Computed values

## rhombohedral Ca2Ir3Ge (space group R-3m)
r2SCAN meta-GGA results
Ca 3d PDOS at E_F (states/eV/Ca atom): 0.13
Ir 5d PDOS at E_F (states/eV/Ir atom): 0.81
Ge 4s PDOS at E_F (states/eV/Ge atom): 0.087
Ge 4p PDOS at E_F (states/eV/Ge atom): 0.27

## monoclinic Sc5Mn (space group C2/m)
r2SCAN meta-GGA results
Sc 3d PDOS at E_F (states/eV/Sc atom): 0.73
Mn 3d PDOS at E_F (states/eV/Mn atom): 0.46

## tetragonal YNiAl5 (space group P4/mmm)
r2SCAN meta-GGA results
Y 4d PDOS at E_F (states/eV/Y atom): 0.42
Ni 3d PDOS at E_F (states/eV/Ni atom): 0.28
Al 3p PDOS at E_F (states/eV/Al atom): 0.21

## anti-Th3P4-type Nd4Bi3
r2SCAN+rVV10 results
Nd 5d PDOS at E_F (states/eV/Nd atom): 1.23
Bi 6s PDOS at E_F (states/eV/Bi atom): 0.008
Bi 6p PDOS at E_F (states/eV/Bi atom): 0.11

## YPt5Al2 (space group I4/mmm)
r2SCAN meta-GGA results
Y 4d PDOS at E_F (states/eV/Y atom): 0.16
Pt 5d PDOS at E_F (states/eV/Pt atom): 0.15
Al 3p PDOS at E_F (states/eV/Al atom): 0.17

## monoclinic Ba3AgZn3 (space group C2/m)
r2SCAN meta-GGA results
Ba 5d PDOS at E_F (states/eV/Ba atom): 1.26
Ag 4d PDOS at E_F (states/eV/Ag atom): 0.034
Zn 3d PDOS at E_F (states/eV/Zn atom): 0.006

## monoclinic RbAu2In2 (space group C2/m)
r2SCAN meta-GGA results
Au 5d PDOS at E_F (states/eV/Au atom): 0.064
In 5s PDOS at E_F (states/eV/In atom): 0.11
In 5p PDOS at E_F (states/eV/In atom): 0.53

## tetragonal VPt6Al (space group P4/mmm)
r2SCAN meta-GGA results
V 3d PDOS at E_F (states/eV/V atom): 0.70
Pt 5d PDOS at E_F (states/eV/Pt atom): 0.64
Al 3p PDOS at E_F (states/eV/Al atom): 0.094

## Nb5Al2Sb (space group I4/mcm)
r2SCAN meta-GGA results
Nb 4d PDOS at E_F (states/eV/Nb atom): 0.41
Al 3p PDOS at E_F (states/eV/Al atom): 0.056
Sb 5s PDOS at E_F (states/eV/Sb atom): 0.006
Sb 5p PDOS at E_F (states/eV/Sb atom): 0.031

## ScCuB4 (space group Pbam)
r2SCAN meta-GGA results
Sc 3d PDOS at E_F (states/eV/Sc atom): 0.41
Cu 3d PDOS at E_F (states/eV/Cu atom): 0.34
B 2p PDOS at E_F (states/eV/B atom): 0.25

## orthorhombic Sr3Pd3Al8 (space group Immm)
r2SCAN meta-GGA results
Sr 4d PDOS at E_F (states/eV/Sr atom): 0.32
Pd 4d PDOS at E_F (states/eV/Pd atom): 0.11
Al 3p PDOS at E_F (states/eV/Al atom): 0.27

## tetragonal YRh4CuGa2 (space group P4/mmm)
r2SCAN meta-GGA results
Y 4d PDOS at E_F (states/eV/Y atom): 0.15
Rh 4d PDOS at E_F (states/eV/Rh atom): 0.57
Cu 3d PDOS at E_F (states/eV/Cu atom): 0.25
Ga 4s PDOS at E_F (states/eV/Ga atom): 0.020
Ga 4p PDOS at E_F (states/eV/Ga atom): 0.16

## tetragonal Cu2RhSn (space group P4/mmm)
r2SCAN meta-GGA results
Cu 3d PDOS at E_F (states/eV/Cu atom): 0.18
Rh 4d PDOS at E_F (states/eV/Rh atom): 0.93
Sn 5s PDOS at E_F (states/eV/Sn atom): 0.045
Sn 5p PDOS at E_F (states/eV/Sn atom): 0.63

## orthorhombic V2MnGa (space group Immm)
r2SCAN meta-GGA results
V 3d PDOS at E_F (states/eV/V atom): 1.08
Mn 3d PDOS at E_F (states/eV/Mn atom): 0.62
Ga 4s PDOS at E_F (states/eV/Ga atom): 0.028
Ga 4p PDOS at E_F (states/eV/Ga atom): 0.34

## hexagonal MgHf5 (space group P-62m)
r2SCAN meta-GGA results
Hf 5d PDOS at E_F (states/eV/Hf atom): 0.67

## tetragonal YRuSi3 (space group I4mm)
r2SCAN meta-GGA results
Y 4d PDOS at E_F (states/eV/Y atom): 0.32
Ru 4d PDOS at E_F (states/eV/Ru atom): 0.47
Si 3p PDOS at E_F (states/eV/Si atom): 0.21